| Compound | Space group | Method | Remark | Result |
|---|---|---|---|---|
| B₄F₃FeKO₆ | No. 14 | r2SCAN+U | - | average on-site plus induced spin moment μ_s per Fe 4 μ_B |
| CrSe₃V | No. 11 | r²SCAN | - | average on-site plus induced spin moment μ_s per Cr 3 μ_B; average on-site plus induced spin moment μ_s per V 2 μ_B |
| NiPS3 | R-3 | r²SCAN | - | average on-site plus induced spin moment μ_s per Ni 1.89 μ_B |
| GdO₆OsSr₂ | No. 12 | r²SCAN | - | average on-site plus induced spin moment μ_s per Gd 6.97 μ_B; average on-site plus induced spin moment μ_s per Os 2.86 μ_B |
| CrNbZr | No. 74 | r²SCAN | With all its spins parallel, the crystal lies 131 meV per spin above this order in r2SCAN, which is far less than in the model. So its spins don't follow the model, and none of these values can be relied on | average on-site plus induced spin moment μ_s per Cr 1.49 μ_B |
| Zr3Fe2Zn3 | P-62m | r²SCAN | - | average on-site plus induced spin moment μ_s per Fe 1.58 μ_B |
| Pd₂PtV₂ | No. 65 | r²SCAN | With all its spins parallel, the crystal lies 65 meV per spin above this order in r2SCAN, which is far less than in the model. So its spins don't follow the model, and none of these values can be relied on | average on-site plus induced spin moment μ_s per V 1.3 μ_B |
| CaAg2RhF8 | P2/m | r²SCAN | - | average on-site plus induced spin moment μ_s per Ag 0.38 μ_B; average on-site plus induced spin moment μ_s per Rh 0.24 μ_B |
| CoNiO₆Te₂ | No. 5 | r2SCAN+U | - | average on-site plus induced spin moment μ_s per Ni 2 μ_B; average on-site plus induced spin moment μ_s per Co 3 μ_B |
| Cu₅Y₄Zr | No. 123 | r²SCAN | - | average on-site plus induced spin moment μ_s per Zr 0.65 μ_B |
| Na2NiAlF7 | Imma | r2SCAN+U | - | average on-site plus induced spin moment μ_s per Ni 2 μ_B |
| Ca₃MnN₃ | No. 176 | r²SCAN | - | average on-site plus induced spin moment μ_s per Mn 2 μ_B |